First-principles data

Within ωB97X-D3(BJ), the transition state of the gas-phase ligand exchange VCl4 + SiH2I2 → VCl3I + SiH2ClI (doublet path) is found to have a length of the forming Si–Cl bond of 2.28 Å and a Mayer bond index for the forming Si-Cl bond of 0.72. Within ωB97X-D3(BJ), the transition state of the gas-phase ligand exchange Ti(N(CH3)2)2Cl2 + SiH3N(CH3)2 → Ti(N(CH3)2)3Cl + SiH3Cl (singlet path) is found to have a length of the forming Si–Cl bond of 2.29 Å and a Mayer bond index for the forming Si-Cl bond of 0.68. the transition state of the gas-phase ligand exchange TaHCl4 + SiH4 → TaH2Cl3 + SiH3Cl (singlet path) was studied in ωB97X-D3(BJ), where its length of the forming Si–Cl bond equals 2.31 Å and its Mayer bond index for the forming Si-Cl bond equals 0.65.